Simulation summary

## cubic gallium(III) arsenide, rhenium at the gallium position, spin magnetic moments of 1 and 0 μB in charge states +1 and 0, respectively
r²SCAN results
remark: this method missed its lab check
ε(1+/0) − Ev: 0.14 eV
Ec − ε(1+/0): 0.82 eV

## a (100) superlattice of anatase TiO2 and ZrO2, 2 and 1 cation planes in turn, stress-free, space group C2/m, the ideal anatase cell's axes, single domain at 0 K and fixed strain
LDA results
remark: the same calculation in r2SCAN+rVV10 missed its lab check
relative permittivity perpendicular to the layers, evaluated between ±1 MV/cm: 43.6
change in cross-plane polarization from 0 to 1 MV/cm: 3.78 μC/cm2
capacitive energy density with an electric field of 1 MV/cm across the layers: 1.88 J/cm³

## InGaZnO4 in the amorphous phase, Zn atom (neighbours O at 1.91, 1.93 and 1.95 Å; nearest metal In at 2.92 Å; 2.03 Å from the defect) at an O vacancy (charge +1; the missing O was bonded to 1 In and 3 Zn; nearest metals Zn at 2.0 Å, In at 2.1 Å, Zn at 2.2 Å, Zn at 2.5 Å and Zn at 3.4 Å)
LAK on r²SCAN geometries results
remark: a learned potential made the glass; it may ionize in a larger cell; this form is never the stable one in HSE06
s-projected atomic spin population (PAW sphere): 0.009 electrons
p component of the local spin magnetization in the PAW sphere: 0.009 electrons
d spin density integrated over the atom's PAW sphere: 0.007 electrons

## amorphous Si3N4, surface groups: 4.3 NH2/nm² + 4.3 NH/nm², reaction N-H* + WCl5 → N-WCl4* + HCl, simulation cell cross-section 1.16 nm²
optB88-vdW//r²SCAN+rVV10 results
remark: r2SCAN+rVV10 missed its lab check on barriers; includes a surface proton's move; its edge-sharing tetrahedra may be unusually reactive; one patch of a glass that a learned potential made; other bonds change too; the slab has a lower form
barrier height measured from the adsorbed state: 0.78 eV

## the gas-phase dissociative electron attachment e⁻ + c-C4F7 → c-C4F6⁻ + F, parent molecule: heptafluorocyclobutyl radical
r²SCAN-D4//ωB97X-D3(BJ) results
remark: not checked against measurements
thermochemical threshold at 0 K: 1.75 eV

## reaction Rh(CH2CHCH2)(CO)2(g) + AlI3(g) + 1/2 H2(g) → RhAl(s) + CH3CHCH2(g) + 2 CO(g) + 3/2 I2(g)
ωB97M-V with measured sublimation enthalpies and rev-vdW-DF2's formation energy of the solid results
remark: this method missed its lab check
ΔHr at 298 K: 0.48 eV

## electron attachment to an isolated Ga(CF3)2 molecule with dissociation into neutral Ga(CF3) and the CF3⁻ anion
ωB97M-V//ωB97X-D3(BJ) results
remark: not checked against measurements
thermochemical threshold at 0 K: -0.70 eV

## freestanding (101)-oriented ZrO2 thin film 8 cation layers thick, cut from the ferroelectric orthorhombic Pca2_1 phase, polar c axis, coverage of 1 H2O per 37 Å² on each face
PBEsol on r²SCAN+rVV10 geometries results
remark: not checked against measurements; includes the effect of the field from its faces' net charge; it may have no barrier to the lower form; only metastable
slab energy in excess of the bulk crystal and free H2O at 0 K, divided by the total area of both surfaces: 1.005 J/m²
excess energy over the bulk monoclinic (P21/c) polymorph and free H2O molecules at 0 K: 343.2 meV per cation

## wurtzite AlN doped with 41.7% Sc on the cation sites, ε = -2% (biaxial), (0001) film, Al28Sc20N48 SQS supercell, collective wurtzite-to-wurtzite inversion via the layered-hexagonal geometry
r²SCAN results
remark: not checked against measurements
polarisation switching barrier: 331.0 meV per formula unit
end-point energy difference of the switching path (final minus initial) at fixed dopant arrangement: -2.6 meV per formula unit

## junction with 4 atomic layers of NaCl-type TiN(001) between two hcp Ru(0001) electrodes, stacking sequence from the bottom, 16:11:16 surface-cell match, coherency strain at most 2.1%, relative azimuthal rotation of close-packed rows between neighbours 4° then 4°
r²SCAN + Landauer transport results
remark: this method missed its lab check on sharp joins of pure metals; an idealized interface
specific resistance: 1.75 fΩ m²
mean electron reflectivity: 74.8 %
G/A (Landauer): 0.4263 ×10¹⁵ S/m²

## amorphous Ga-Zn oxide (Ga:Zn = 1:2), Zn atom (bonded to 4 O; 2.78 Å from the defect) at an O vacancy (charge 0; the missing O was bonded to 2 Ga and 2 Zn; nearest metals Ga at 1.6 Å, Ga at 1.7 Å, Zn at 2.6 Å, Zn at 2.8 Å and Zn at 3.3 Å)
r²SCAN results
remark: not checked against measurements; a learned potential made the glass; includes a lasting rearrangement of the glass; with the core hole its sign may differ
Zn 1s BE shift (initial state only) vs. mean Zn BE of the defect-free film: 0.27 eV
initial-state zinc 1s core-electron binding energy minus that of the same atom without the defect: 0.14 eV

## 4H-carborundum, vacancy-fluorine pair (Vac_Si–F_i), 4H polytype, charge -1, spin 1, on the hexagonal site of Si, about Cs symmetry, nucleus: C with 4 Si at 1.87 to 1.90 Å, 2.89 Å from the atom with the most spin, mean of 2 alike
r²SCAN on HSE06 geometries results
integrated spin magnetization in the atom's Voronoi volume: 0.027 electrons

## D513 Ni2Al3(11-20) with one adsorbed C atom per cell, 135 Å² surface cell
r²SCAN results
remark: not checked against measurements
share of surface-reflected electrons that conserve k∥: 0.64
probability of electron reflection into another band: 0.34

## wurtzite ZnO (P63mc), Se on O's site, charge +1, spin 1/2, about C1 symmetry, nucleus: O with 4 Zn at 1.92 to 2.00 Å, 3.28 Å from the atom with the most spin
r²SCAN on HSE06 geometries results
CQ(¹⁷O): -1.31 MHz
integrated spin magnetization in the atom's Voronoi volume: 0.021 electrons

## carbon (Fd-3m), isotropic in-plane tensile strain, (111) orientation, out-of-plane lattice spacing optimized
r²SCAN results
C–C distance for the most elongated neighbor pair under 22% biaxial strain: 1.851 Å
C–C distance for the most elongated neighbor pair under 24% biaxial strain: 1.880 Å
C–C distance for the most elongated neighbor pair under 26% biaxial strain: 1.909 Å

## the gas-phase dissociative ionization e⁻ + GaMe(OH) → GaMe + OH⁺ + 2 e⁻
CCSD(T)//ωB97X-D3(BJ) results
remark: not checked against measurements
thermochemical threshold at 0 K: 15.83 eV

## SiO2(101) (α-cristobalite, single SiOH: 4.9 nm⁻²), surface Si atom (bonded to 3 O, and to F of the adsorbate; 1.8 Å below the adsorbate-free surface's top heavy atom) beside reacted XeF2 (split into FHOXe (with OH from the slab, with no bond to the surface) and F (on Si)), coverage 0.61 × 10¹⁴ cm⁻²
r²SCAN ΔSCF on r²SCAN+rVV10 geometries results
remark: its lab check passed, but had no case like this; other products may be lower
Si 2p3/2 binding energy (referenced to the vacuum level of the adsorbate-free surface, calibrated to one measured line): 109.10 eV
Si 2p3/2 binding energy shift relative to the substrate peak: 0.45 eV
initial-state term of ΔEB(Si 2p3/2) relative to the substrate line: 0.26 eV
final-state (screening) contribution to the Si 2p3/2 binding energy shift from the substrate line: 0.19 eV

## post-reaction complex of the abstraction TiCl4 + SiH3 → TiCl3 + SiH3Cl in the gas phase, in the doublet electronic state
PBE0-D3(BJ)//ωB97X-D3(BJ) results
remark: not checked against measurements
enthalpy at 298 K with respect to the infinitely separated reactants: -122.8 kJ mol⁻¹

## zinc-blende SiGe, potassium interstitial, atomically ordered alloy, minimum-energy site along the migration pathway
r²SCAN results
remark: a rival form or path lies close; not checked against measurements
elastic dipole P at charge +1, Fermi level at the valence band maximum, with Pij = P δij (positive for expansion of the host): 15.7 eV

## the reaction cyclo[CH(SiH3)CHCHCHCH]* → cyclo[CH(SiH2)CHCHCHCH]* + H* on Si-terminated CoSi2(111)
r²SCAN+rVV10//rev-vdW-DF2 results
remark: not checked against measurements
surface reaction energy ΔE, each adsorbate in its own cell: -1.16 eV

## SiHCl3 adsorbed on bare cubic TaN(100), distorted, coverage 0.65 per nm², intact
r²SCAN+rVV10 results
remark: partly dissociated, with a bond stretched by over 18%; the thin slab distorts; the surface is metastable, as it has a lower form; at best metastable, as a reacted form is lower in r2SCAN+rVV10
shortest bond length between an Si atom of the adsorbate and an Ta atom of the surface: 2.72 Å
shortest bond length between an Cl atom of the adsorbate and an Ta atom of the surface: 2.52 Å
largest adsorption-induced change in Si-Cl bond length: 0.421 Å
largest adsorption-induced change in Si-H bond length: 0.022 Å

## pseudomorphic Pb on monolayer MoS2
rev-vdW-DF2 results
remark: the same calculation in r2SCAN+rVV10 missed its lab check on wetting
incremental formation energy per atom of layer 1 vs. unstrained bulk metal (negative values indicate wetting): 0.51 eV
ΔEf (ML 2) per atom vs. unstrained bulk metal: 0.16 eV
ΔEf (ML 3) per atom vs. unstrained bulk metal: 0.22 eV
change in surface energy on adding the first monolayer, relative to the bulk metal: 0.93 J/m²

## gas-phase reaction MoF5(OH) → MoF5 + OH
CCSD(T)//PBE0-D3(BJ) results
remark: not checked against measurements
bond strength as the dissociation enthalpy at T = 298 K: 273.9 kJ mol⁻¹

## the reaction CH3CH2CHC* → CH3CHCHC* + H* on Ir(111)
harmonic transition-state theory on optB88-vdW//rev-vdW-DF2 results
remark: the same calculation in rev-vdW-DF2 missed its lab check on barriers
base-10 logarithm of the forward reaction rate constant in s⁻¹ at 200 °C: 5.0
base-10 logarithm of the forward reaction rate constant in s⁻¹ at 300 °C: 6.4
base-10 logarithm of the forward reaction rate constant in s⁻¹ at 400 °C: 7.4
log10 of the backward rate constant in site⁻¹ s⁻¹ at 300 °C and unit coverages: 6.4